First-principles data

crystal	symmetry	system	theory	orientation-averaged phonon thermal conductivity at 300 K calculated with the HSE06 hybrid functional [W/m·K]	HSE06 Boltzmann-transport lattice thermal conductivity κl along the poorest-conducting direction at 300 K [W/m·K]	ratio of κL along the most conductive direction to that along the least conductive at 300 K (Boltzmann transport, HSE06)	average phonon broadening relative to mode frequency at 300 K from the BTE with the HSE06 hybrid functional [%]	coherence (tunnelling) conductivity normalised to total κL at 300 K (HSE06 + BTE) [%]
Mg12Se2S21	P3	temperature: 300	Boltzmann equation in the hybrid HSE06	1.62	1.61	1.01	3.10	41.12